Computed values

| compound | symmetry | theory | result |
|---|---|---|---|
| LaMgB12 (lanthanum magnesium boride) | #123 | DFT (r2SCAN) | average Bader volume of La 19.7 Å^3; average Bader volume of Mg 6.9 Å^3; average Bader volume of B 9.5 Å^3 |
| intermetallic Ba3Cu2Au4 | #12 | DFT (r2SCAN) | average Bader volume of Ba 26.8 Å^3; average Bader volume of Cu 20.6 Å^3; average Bader volume of Au 30.8 Å^3 |
| CuInAl4Se8 (copper indium aluminum selenide) | #5 | DFT (r2SCAN) | average Bader volume of Cu 15.7 Å^3; average Bader volume of In 20.4 Å^3; average Bader volume of Al 6.4 Å^3; average Bader volume of Se 35.6 Å^3 |
| C7H11NO3S | #9 | r2SCAN+rVV10 | average Bader volume of C 7.9 Å^3; average Bader volume of H 6.0 Å^3; average Bader volume of O 16.6 Å^3; average Bader volume of N 11.3 Å^3; average Bader volume of S 5.7 Å^3 |
| Ir2SnSb (iridium tin antimonide) | #26 | DFT (r2SCAN) | average Bader volume of Ir 20.6 Å^3; average Bader volume of Sn 16.5 Å^3; average Bader volume of Sb 18.4 Å^3 |
| intermetallic ScPd2 | #62 | DFT (r2SCAN) | average Bader volume of Sc 10.1 Å^3; average Bader volume of Pd 19.5 Å^3 |
| intermetallic Ca5AuGa2 | #140 | DFT (r2SCAN) | average Bader volume of Ca 17.5 Å^3; average Bader volume of Au 58.2 Å^3; average Bader volume of Ga 41.1 Å^3 |
| V6SiP | Pm-3 | DFT (r2SCAN) | average Bader volume of V 10.9 Å^3; average Bader volume of Si 17.2 Å^3; average Bader volume of P 17.3 Å^3 |
| Ca2Rh5GaGe2 | P4/mbm | DFT (r2SCAN) | average Bader volume of Ca 12.1 Å^3; average Bader volume of Rh 19.7 Å^3; average Bader volume of Ga 14.1 Å^3; average Bader volume of Ge 13.5 Å^3 |
| Rb2BaPbBr6 (rubidium barium lead bromide) | #14 | r2SCAN+rVV10 | average Bader volume of Rb 29.8 Å^3; average Bader volume of Ba 28.1 Å^3; average Bader volume of Pb 25.1 Å^3; average Bader volume of Br 45.5 Å^3 |
| Gd3CoAl3Ge2 (gadolinium cobalt aluminum germanide) | #189 | DFT (r2SCAN) | average Bader volume of Gd 17.9 Å^3; average Bader volume of Co 23.0 Å^3; average Bader volume of Al 14.2 Å^3; average Bader volume of Ge 28.6 Å^3 |
| intermetallic Sc6NiIr5 | #65 | DFT (r2SCAN) | average Bader volume of Sc 9.6 Å^3; average Bader volume of Ni 17.6 Å^3; average Bader volume of Ir 24.4 Å^3 |
| CaLaAgAu | F-43m | DFT (r2SCAN) | average Bader volume of Ca 14.6 Å^3; average Bader volume of La 23.6 Å^3; average Bader volume of Ag 30.1 Å^3; average Bader volume of Au 34.3 Å^3 |
| titanium diantimonide (TiSb2) | #140 | DFT (r2SCAN) | average Bader volume of Ti 11.8 Å^3; average Bader volume of Sb 26.6 Å^3 |
| Sr3Ni2Zn2P4 (strontium nickel zinc phosphide) | #164 | DFT (r2SCAN) | average Bader volume of Sr 18.3 Å^3; average Bader volume of Ni 17.2 Å^3; average Bader volume of Zn 13.9 Å^3; average Bader volume of P 25.8 Å^3 |
| ordered Mg0.8Zn0.2Pd | #123 | DFT (r2SCAN) | average Bader volume of Mg 5.5 Å^3; average Bader volume of Pd 23.9 Å^3; average Bader volume of Zn 11.5 Å^3 |